DFT results

PBE+D3 run on AlGa2P3 [P3m1], (11-20) surface plane, thickness t = 3.8 Å finished: calculated minimum vertical band gap = 2.108 eV
PBE run on SnO2 [P3121] (remark: doubtful: it includes the strain energy of another functional's geometry) finished: ΔE_f = -1.29 eV per atom; vs observed: SnO2 (tetragonal, P42/mnm): formation enthalpy -580.7 kJ/mol (298 K)
PBE+D3(BJ) run on WNbSSe3 [P3m1], As_{Se} defect (site 1 of 3), 1 out of 12 finished: cell length a = 3.312 Å, c lattice constant = 12.46 Å, average bond length at the dopant site (3 nearest neighbors) = 2.641 Å, volumetric strain based on volume per atom = -0.618 %
PW91 run on InTe [P63/mmc], 2D slab, 2-layer stack finished: E_vac − E_VBM = 5.08 eV
PBEsol run on alpha-Ga, Si_{Ga} defect, 1 out of 32 finished: average DOS within approximately ±0.4 eV of the Fermi level = 0.228 states/eV per atom
PBE run on Hf3GeO8 [P-43m], neutral V_{O} defect (4-fold site), 24-atom simulation cell, with respect to the elemental phases finished: energy of formation = 4.06 eV
PBEsol run on A15 SnZr3, Ge_{Sn} defect, 1 out of 8 finished: substitutional energy = 0.08 eV
PBEsol run on La3InC [Pm-3m], neutral In vacancy, 40-atom cell finished: avg. 1NN radial relaxation around the defect (+ outward, − inward) = 0.079 Å, displacement d_max of the most displaced host atom = 0.079 Å
LDA run on HfGeO4 [Cmmm], neutral Li_{i} defect, 24-atom simulation cell, with respect to the elemental phases (remark: doubtful: it includes the strain energy of another functional's geometry) finished: energy of formation = -1.15 eV
PBEsol run on Mg3CaSe4 [Pm-3m] finished: bulk modulus K = 61 GPa
PBE run on PtPdNi2 [Pmmm], neutral Pd-on-Pt antisite, 32-atom cell, from the pure elements finished: energy of formation = 0.27 eV
PBEsol run on Ba2SO [P4/mmm] finished: ρ = 4.971 g/cm3, mean NN distance = 2.997 Å, mean nearest-neighbour (NN) distance of oxygen for a coordination number of 6 = 2.998 Å, mean nearest-neighbour (NN) distance of sulfur for a coordination number of 6 = 2.998 Å
WC run on LiInO, slab cut parallel to the (110) plane, ca. 9 Å thick, in the ordered crystal's own setting, outermost In sites occupied by Tl finished: average DOS within approximately ±0.2 eV of the Fermi level = 0.213 states/eV per atom
GFN1-xTB (tight binding) run on GeC3 [P-4m2] finished: G_H = 201.1 GPa, E_VRH = 490.5 GPa, Hill-averaged Poisson ratio = 0.219, longitudinal sound velocity v_l (polycrystalline) = 10.34 km/s, polycrystalline shear wave velocity = 6.200 km/s, Θ_D (elastic) = 995.9 K
PBEsol run on SnPbZrTiO6 [Pmm2] finished: volume = 13.5 Å³ per atom
MACE-MPA-0 (machine-learned potential) run on ordered Mg0.5Zn0.5Sn0.5Si0.5O3 [R3] finished: ΔE_f = -2.23 eV per atom
r2SCAN run on ordered Mg0.5Zn0.5O [R3m], (11-20) surface plane, thickness t = 6.5 Å finished: surface energy = 1.32 J m⁻²
PBE run on Sr3CdIrO6 [R-3c] finished: magnetic moment = 0.09 Bohr magnetons per atom
PET-MAD-S 1.6+D3(BJ) (machine-learned potential) run on CdCl2-type CdBr2, 2D slab, 2-layer stack finished: energy of cleavage = 0.25 J m⁻²
LDA run on epsilon-TiO, (10-10) surface plane, thickness t = 7.1 Å finished: average DOS within approximately ±0.2 eV of the Fermi level = 0.725 states/eV per atom
PBE run on Hf2Li6O7 [C2/c], vanadium-on-Hf substitution, 1 out of 4 finished: calculated largest gap near E_F = 1.683 eV, calculated E_gap (HOMO-LUMO) = 0.250 eV
r2SCAN run on CuSrSb [P63/mmc], As_{Sb} defect, 1 out of 8 (remark: doubtful) finished: substitutional energy = -0.19 eV
EAM (force field) run on Al3Cu2Ni2 [C2/m] finished: lowest zone-center optical phonon frequency (negative if imaginary) = 96.52 cm^-1
PBEsol run on CoNaOTe [R3m], (11-20) surface plane, thickness t = 4.9 Å (remark: doubtful: the cells may differ in a second way, such as a distortion that only some of them made, so their differences needn't come from the stated change) finished: magnetic moment = 0.65 Bohr magnetons per atom
PBEsol run on ordered LuAl0.5Ga0.5B4 [Amm2], (0 1 0) surface plane, thickness t = 9.2 Å finished: average DOS within approximately ±0.2 eV of the Fermi level = 0.343 states/eV per atom
HSE06@PBE run on ZnO [P42/mnm], (100) surface, 11.0 Å film finished: conduction band minimum below the vacuum level = 4.36 eV; vs observed: ZnO (P63mc): electron affinity 4.35 eV (approximate)
PBE run on LaSc2RuO6 [R3], P substituting for O (3-fold site), 1 in 24 (remark: doubtful: it includes the strain energy of another functional's geometry) finished: substitutional energy = 4.29 eV
PBEsol run on GaLiS2 [P-3m1], (10-10) surface plane, thickness t = 12.2 Å finished: calculated minimum vertical band gap = 1.560 eV; vs observed: bulk GaLiS2 (Pna21): band gap 4.15 eV
PBE run on Sn4VTaS2Se10, 2D slab finished: ΔE_f = -0.47 eV per atom
MACE-MPA-0 (machine-learned potential) run on PaC2 [I4/mmm], (0 0 1) surface plane, thickness t = 12.2 Å finished: surface energy = 1.87 J m⁻²
PBE run on TiZrS3Se [P3m1], In substituting for Zr, 1 in 4 finished: calculated E_gap (HOMO-LUMO) = 0.000 eV
PBEsol run on fluorite-type SrCl2 [Fm-3m], Hg_{Sr} defect, 1 out of 16 finished: substitutional energy = 6.35 eV